Simulation summary

DFT (PBEsol) gives tetragonal GaHg₂LiTe₄ (#82) a formation enthalpy of -0.36 eV atom⁻¹.

r2SCAN+D3(BJ) gives triclinic C₄H₁₀Br₂CuN₁₀ (#2) a formation enthalpy of -0.09 eV atom⁻¹.